| crystal | case | method | remark | ΔHr at 298 K [eV] |
|---|---|---|---|---|
| the reaction 1/2 [RhCl(PF3)2]2(g) + 1/2 HCOOH(g) → Rh(s) + 2 PF3(g) + 1/2 CO2(g) + HCl(g) | - | ωB97M-V with measured sublimation enthalpies | this method missed its lab check | 0.60 |
| reaction Ir(CH2CHCHCH2)Cp(g) + 1/2 CH3CH2OH(g) → Ir(s) + CpH(g) + CH2CHCHCH2(g) + 1/2 CH3CHO(g) | - | ωB97M-V with measured sublimation enthalpies | this method missed its lab check | 0.12 |
| reaction 5 Mo(C₆H₆)₂(g) + 3 SiH₄(g) → Mo₅Si₃(s) + 10 C₆H₆(g) + 6 H₂(g) | - | ωB97M-V with measured sublimation enthalpies and rev-vdW-DF2's formation energy of the solid | this method missed its lab check | -14.33 |
| reaction Co(iPr-amd)2(g) + 2 SiCl4(g) + H2(g) → CoSi2(s) + 6 C2H4(g) + 4 HCN(g) + 8 HCl(g) | iPr-amd: N,N'-diisopropylacetamidinate | ωB97M(2) with measured sublimation enthalpies and rev-vdW-DF2's formation energy of the solid | the same calculation in ωB97M-V missed its lab check | 15.02 |
| the reaction Pt(CH3)2(CO)2(g) + 7 H2O2(g) → Pt(s) + 2 CO2(g) + 2 CO(g) + 10 H2O(g) | - | ωB97M-V with measured sublimation enthalpies | this method missed its lab check | -23.26 |
| reaction Mo(acac)3(g) + SiH4(g) → Mo(s) + SiH3OC(CH3)(CHC(CH3)(O))(g) + 8/5 CH2CCHCCH(g) + 2 CO2(g) + 43/10 H2(g) | acac: acetylacetonate | ωB97M-V with measured sublimation enthalpies | this method missed its lab check | 7.40 |
| the reaction Ti(N(CH3)2)2Cl2(g) + 2 Si3H8(g) → TiSi2(s) + 2 CH3NCH2(g) + 2 SiH3Cl(g) + 2 H2(g) + 2 SiH4(g) | - | ωB97M-V with measured sublimation enthalpies and rev-vdW-DF2's formation energy of the solid | this method missed its lab check | 0.85 |
| the reaction 2 RuH2(PF3)4(g) + 3 SiCl4(g) + 4 H2(g) → Ru2Si3(s) + 8 PF3(g) + 12 HCl(g) | - | ωB97M-V with measured sublimation enthalpies and rev-vdW-DF2's formation energy of the solid | this method missed its lab check | 9.97 |
| reaction Sc(Me-amd)3(g) + SiH3Cl(g) → ScSi(s) + 3 C2H4(g) + 6 HCN(g) + 11/2 H2(g) + HCl(g) | Me-amd: N,N'-dimethylacetamidinate | ωB97M-V with measured sublimation enthalpies and rev-vdW-DF2's formation energy of the solid | this method missed its lab check | 13.01 |
| reaction 5 Ti(CH3)Cl3(g) + 27/2 Si2Cl6(g) + 5/2 H2(g) → Ti5Si3(s) + 24 SiCl4(g) + 5 CH4(g) | - | ωB97M(2) with measured sublimation enthalpies and rev-vdW-DF2's formation energy of the solid | the same calculation in ωB97M-V missed its lab check | -8.39 |
| reaction 6 AlH3(N(CH3)3)(g) + 2 WOF4(g) → W(s) + WO2F2(g) + 6 AlF(g) + 6 N(CH3)3(g) + 9 H2(g) | - | ωB97M(2) with measured sublimation enthalpies | the same calculation in ωB97M-V missed its lab check | 4.13 |
| reaction Ni(Me-amd)2(g) + 8 O3(g) → Ni(s) + 4 CO2(g) + 4 HCN(g) + 7 H2(g) + 8 O2(g) | Me-amd: N,N'-dimethylacetamidinate | CCSD(T) with measured sublimation enthalpies | - | -24.45 |
| reaction 2 Ni(dmap)2(g) + 9/2 [AlH(CH3)2]2(g) → Ni2Al3(s) + 6 Al(CH3)3(g) + 4 CH3N(CH3)CH2C(CH3)O(g) + 13/2 H2(g) | dmap: 1-dimethylamino-2-propoxide | ωB97M-V with measured sublimation enthalpies and rev-vdW-DF2's formation energy of the solid | this method missed its lab check | 1.06 |
| reaction MoH2Cp2(g) + 2 SiH4(g) → MoSi2(s) + CpH(g) + 5/2 C2H2(g) + 9/2 H2(g) | - | CCSD(T) with measured sublimation enthalpies and rev-vdW-DF2's formation energy of the solid | - | 2.50 |
| the reaction 1/2 [Cu(Me-amd)]2(g) + 5/2 H2O2(g) → Cu(s) + CH3NC(CH3)NCO(g) + 4 H2O(g) | Me-amd: N,N'-dimethylacetamidinate | ωB97M(2) with measured sublimation enthalpies | the same calculation in ωB97M-V missed its lab check | -7.46 |
| reaction IrCp(CO)2(g) + 15/7 AlH(CH3)2(g) → IrAl(s) + 8/7 AlCp(g) + 2 CO(g) + 25/7 CH4(g) | - | ωB97M(2) with measured sublimation enthalpies and rev-vdW-DF2's formation energy of the solid | the same calculation in ωB97M-V missed its lab check | -2.19 |